Crystal & Symmetry & Case & Method & Remark & Result \\
\hline
3C-SiC & F-43m & Li_Si center, neutral, 3 unpaired electrons & r2SCAN & - & radial distance R of the 4 nearest C atoms from Li 2.09 angstrom; harmonic lithium–carbon stretch constant for the 4 closest carbon atoms 2.9 eV/Å² \\
C & Fd-3m & Li_i center, charge -1 & HSE06 & from a small supercell, whose images affect the defect strongly & shortest Li–C interatomic distance 1.60 angstrom; k_stretch(Li–C) for the nearest C 17.8 eV/Å²; separation of lithium from its 2nd nearest neighbouring carbon atom 1.63 angstrom; k_stretch(Li–C) for the 2nd closest C atom to Li 16.9 eV/Å²; Li–C distance (3rd to 5th nearest C atoms) 1.73 angstrom; Li–C stretching force constant for the 3rd to 5th nearest C atoms 10.5 eV/Å² \\